First-principles data

r2SCAN predicts that MgHgSi2P4 in I-4 has a ratio of bulk to shear moduli (K/G) of 1.99, a longitudinal wave velocity of 5.85 km s⁻¹, a sound velocity vT (shear mode) of 3.21 km s⁻¹, a Debye velocity of 3.58 km s⁻¹, a Debye temperature of 387 K and a κL,min of 0.90 W/(m K).